Calculated properties

With r2SCAN-D4//ωB97X-D3(BJ), we obtain for the reaction of In(CH3)2F with HF to form In(CH3)F2 and CH4 in the gas phase (remark: the same calculation in ωB97M-V missed its lab check on activation energies) an activation enthalpy at 298 K (from separated reactants, singlet path) of 10.0 kJ/mol.
Calculations on the reaction of Ga(C2H5)2(NH2) with NH3 to form Ga(C2H5)(NH2)2 and C2H6 in the gas phase with PBE0-D3(BJ)//ωB97X-D3(BJ) (remark: the same calculation in ωB97M-V missed its lab check on activation energies) yield an activation enthalpy at 298 K (from separated reactants, singlet path) of 77.5 kJ/mol.
Calculations on the gas-phase protonolysis Ni(acac)2 + HCOOH → Ni(HCOO)(acac) + Hacac (Hacac: acetylacetone (enol), acac: acetylacetonate) with PW6B95-D3(BJ)//ωB97X-D3(BJ) (ωB97X-V for some structures) (remark: the same calculation in ωB97M-V missed its lab check on activation energies; the saddle lies below the separated products; a ground state's spin is unsure) yield an activation enthalpy at 298 K (from separated reactants, triplet path) of 3.3 kJ/mol.
Calculations on the gas-phase silylation ZrF4 + SiH2Cl2 → Zr(SiHCl2)F3 + HF with PBE0-D3(BJ)//ωB97X-D3(BJ) (remark: not checked against measurements; the saddle lies below the separated products) yield an activation enthalpy at 298 K (from separated reactants, singlet path) of 187.4 kJ/mol.
Calculations on the reaction of Ga(CH3)3 with HBr to form Ga(CH3)2Br and CH4 in the gas phase with PW6B95-D3(BJ)//ωB97X-D3(BJ) (remark: the same calculation in ωB97M-V missed its lab check on activation energies) yield an activation enthalpy at 298 K (from separated reactants, singlet path) of 9.1 kJ/mol.
Calculations on the gas-phase silylation SiF4 + SiHCl3 → SiCl3SiF3 + HF with ωB97M-V//ωB97X-D3(BJ) (remark: not checked against measurements) yield an activation enthalpy at 298 K (from separated reactants, singlet path) of 310.2 kJ/mol.